Computed values

According to ωB97X-D3(BJ), gaseous Hf(NH2)(NMe2)⁺ (doublet, cation of: amido(dimethylamido)hafnium) has a Hirshfeld charge on the Hf atom of 0.95 e, a Hirshfeld charge on the amido ligand of -0.05 e, a Hirshfeld charge on the dimethylamido ligand of 0.10 e, a Hirshfeld spin population on the Hf atom of 0.96, a Hirshfeld spin population on the amido ligand of 0.02 and a Hirshfeld spin population on the dimethylamido ligand of 0.02.
At the ωB97X-D3(BJ) level, gaseous HfCl4(PMe3)⁻ (doublet, anion of: tetrachloro(trimethylphosphine)hafnium) shows a Hirshfeld charge on the Hf atom of 0.29 e, a least positive Hirshfeld charge on one Cl atom of -0.35 e, a most positive Hirshfeld charge on one Cl atom of -0.32 e, a Hirshfeld charge on the trimethylphosphine ligand of 0.04 e, a Hirshfeld spin population on the Hf atom of 0.72 and a lowest Hirshfeld spin population on one Cl atom of 0.02.
According to ωB97X-D3(BJ), gaseous HfMeCl (name: chloro(methyl)hafnium) has a Hirshfeld charge on the Hf atom of 0.43 e, a Hirshfeld charge on the methyl ligand of -0.20 e and a Hirshfeld charge on the Cl atom of -0.23 e.
At the ωB97X-D3(BJ) level, gaseous HfCl(OH)2⁺ (singlet, cation of: chlorodihydroxohafnium) shows a Hirshfeld charge on the Hf atom of 1.25 e, a Hirshfeld charge on the Cl atom of -0.09 e and a Hirshfeld charge on each hydroxo ligand of -0.08 e.
According to ωB97X-D3(BJ), gaseous Hf(OMe)4⁻ (doublet, anion of: tetramethoxohafnium) (remark: the ion is at best metastable) has a Hirshfeld charge on the Hf atom of 0.50 e, a least positive Hirshfeld charge on one methoxo ligand of -0.39 e, a most positive Hirshfeld charge on one methoxo ligand of -0.38 e, a Hirshfeld spin population on the Hf atom of 0.84, a lowest Hirshfeld spin population on one methoxo ligand of 0.04 and a highest Hirshfeld spin population on one methoxo ligand of 0.05.
At the ωB97X-D3(BJ) level, gaseous HfCp(OH)⁻ (doublet, anion of: (cyclopentadienyl)(hydroxo)hafnium) shows a Hirshfeld charge on the Hf atom of -0.12 e, a Hirshfeld charge on the cyclopentadienyl ligand of -0.56 e, a Hirshfeld charge on the hydroxo ligand of -0.32 e, a Hirshfeld spin population on the Hf atom of 0.79, a Hirshfeld spin population on the cyclopentadienyl ligand of 0.22 and a Hirshfeld spin population on the hydroxo ligand of 0.00.
At the ωB97X-D3(BJ) level, gaseous Hf(OiPr)4⁻ (doublet, anion of: tetraisopropoxohafnium) (remark: the ion is at best metastable) shows a Hirshfeld charge on the Hf atom of 0.53 e, a least positive Hirshfeld charge on one isopropoxo ligand of -0.39 e, a most positive Hirshfeld charge on one isopropoxo ligand of -0.37 e, a Hirshfeld spin population on the Hf atom of 0.87 and a Hirshfeld spin population on each isopropoxo ligand of 0.03.
According to ωB97X-D3(BJ), gaseous Hf(OH) (name: hydroxohafnium) has a Hirshfeld charge on the Hf atom of 0.18 e, a Hirshfeld charge on the hydroxo ligand of -0.18 e, a Hirshfeld spin population on the Hf atom of 1.00 and a Hirshfeld spin population on the hydroxo ligand of 0.00.
At the ωB97X-D3(BJ) level, gaseous Hf(SH)3⁺ (singlet, cation of: tris(sulfanyl)hafnium) shows a Hirshfeld charge on the Hf atom of 0.90 e and a Hirshfeld charge on each sulfanyl ligand of 0.03 e.
At the ωB97X-D3(BJ) level, gaseous HfCl2 (name: hafnium dichloride) shows a Hirshfeld charge on the Hf atom of 0.45 e and a Hirshfeld charge on each Cl atom of -0.22 e.
According to ωB97X-D3(BJ), gaseous HfClBr3 (name: tribromochlorohafnium) has a Hirshfeld charge on the Hf atom of 0.56 e, a Hirshfeld charge on the Cl atom of -0.16 e and a Hirshfeld charge on each Br atom of -0.13 e.
According to ωB97X-D3(BJ), gaseous Hf(OMe)4(OH2) (name: aquatetramethoxohafnium) has a Hirshfeld charge on the Hf atom of 0.80 e, a least positive Hirshfeld charge on one methoxo ligand of -0.25 e, a most positive Hirshfeld charge on one methoxo ligand of -0.21 e and a Hirshfeld charge on the aqua ligand of 0.16 e.
At the ωB97X-D3(BJ) level, gaseous HfCl3(NEt2)⁻ (doublet, anion of: trichloro(diethylamido)hafnium) shows a Hirshfeld charge on the Hf atom of 0.37 e, a least positive Hirshfeld charge on one Cl atom of -0.36 e, a most positive Hirshfeld charge on one Cl atom of -0.35 e, a Hirshfeld charge on the diethylamido ligand of -0.30 e, a Hirshfeld spin population on the Hf atom of 0.79 and a Hirshfeld spin population on each Cl atom of 0.04.
At the ωB97X-D3(BJ) level, gaseous HfCp(OH) (name: (cyclopentadienyl)(hydroxo)hafnium) shows a Hirshfeld charge on the Hf atom of 0.33 e, a Hirshfeld charge on the cyclopentadienyl ligand of -0.11 e and a Hirshfeld charge on the hydroxo ligand of -0.23 e.
According to ωB97X-D3(BJ), gaseous HfCp2Me2⁺ (doublet, cation of: bis(cyclopentadienyl)dimethylhafnium) has a Hirshfeld charge on the Hf atom of 0.59 e, a Hirshfeld charge on each cyclopentadienyl ligand of 0.16 e, a least positive Hirshfeld charge on one methyl ligand of -0.18 e, a most positive Hirshfeld charge on one methyl ligand of 0.26 e, a Hirshfeld spin population on the Hf atom of 0.14 and a lowest Hirshfeld spin population on one cyclopentadienyl ligand of 0.01.
At the ωB97X-D3(BJ) level, gaseous HfEtCl⁺ (doublet, rearranged, cation of: chloro(ethyl)hafnium) shows a Hirshfeld charge on the Hf atom of 0.93 e, a Hirshfeld charge on the Cl atom of -0.07 e, a Hirshfeld spin population on the Hf atom of 0.92 and a Hirshfeld spin population on the Cl atom of 0.01.